lithium dichromate in P$\bar{1}$, #2 by r²SCAN+rVV10 -> cell volume per atom 12.3 A^3/atom
Mn2ScTaO6 in R3, pair: Mn Sc by PET-OMATPES, in a cluster expansion on structures that the potential relaxed and DFT didn't -> ordering energy from an MLIP-based cluster expansion 10 meV/atom
Ge$_3$Te$_5$ in P$\bar{3}$m1, #164 by r2SCAN meta-GGA -> magnetic moment per atom 0.00 μB per atom
KBaTiTaO$_6$ in R3m, #160 by r2SCAN meta-GGA -> magnetic moment per atom 0.00 μB per atom
BaLa$_2$O$_4$ in P3m1, #156 by HSE06 hybrid DFT -> theoretical energy band gap 4.40 eV
Gd$_6$Y$_6$Al$_{16}$Si$_3$O$_{48}$ in R3, #146 by r2SCAN meta-GGA -> ΔE$_f$ -3.50 eV/atom
Ni3V2O8 in P21/c by r²SCAN+U (on a learned potential's structures, which DFT didn't relax again where its forces were small, with any size correction from that potential's own relaxations) (remark: here with no correction for the supercell's size) -> interstitial Cu migration barrier along the lowest-energy path 2.73 eV
Hg$_5$Cd$_5$Te$_2$S$_8$ in C2, #5 by r²SCAN+rVV10 -> bulk modulus B$_0$ 57 GPa